Calculated properties

Crystal, Space group, System, Functional, Result
WMg3O6, P21/c, carriers: electrons, DFT-HSE06, "least vertical distance from the electrons' band to the next, near its edge, in HSE06, up to 5 eV 0.02 eV"
InYSe2, R-3m, -, DFT-HSE06, "least vertical distance from the electrons' band to the next, near its edge, in HSE06, up to 5 eV 0.01 eV"
Ag2CdSiTe4, I-4, carriers: electrons, DFT-HSE06, "least vertical distance from the electrons' band to the next, near its edge, in HSE06, up to 5 eV 1.02 eV"
defect chalcopyrite Ga2ZnSe4, I-4, -, DFT-HSE06, "least vertical distance from the electrons' band to the next, near its edge, in HSE06, up to 5 eV 0.97 eV"
ZnIn2Se4, I-4, -, DFT-HSE06, "least vertical distance from the electrons' band to the next, near its edge, in HSE06, up to 5 eV 1.47 eV"
In2GeS4, C2/m, -, DFT-HSE06, "least vertical distance from the electrons' band to the next, near its edge, in HSE06, up to 5 eV 0.97 eV; mean mass of the heavier carrier in HSE06 0.427 mₑ"
Ga2GeSe, I-42d, -, DFT-HSE06, "least vertical distance from the electrons' band to the next, near its edge, in HSE06, up to 5 eV 0.82 eV"
SnTl2As2S6, P-3, -, DFT-HSE06, "least vertical distance from the electrons' band to the next, near its edge, in HSE06, up to 5 eV 1.19 eV; mean mass of the heavier carrier in HSE06 0.942 mₑ"
CuAl3As2Se2, P-4m2, -, DFT-HSE06, "least vertical distance from the electrons' band to the next, near its edge, in HSE06, up to 5 eV 0.00 eV"
InZn2AgS4, I-4, -, DFT-HSE06, "least vertical distance from the electrons' band to the next, near its edge, in HSE06, up to 5 eV 1.79 eV"
SnBeSb2, I-42d, -, DFT-HSE06, "least vertical distance from the electrons' band to the next, near its edge, in HSE06, up to 5 eV 0.00 eV"
Bi2O2(TeO3), Aem2, -, DFT-HSE06, "least vertical distance from the electrons' band to the next, near its edge, in HSE06, up to 5 eV 0.61 eV; mean electron mass within the layers in HSE06 0.654 mₑ"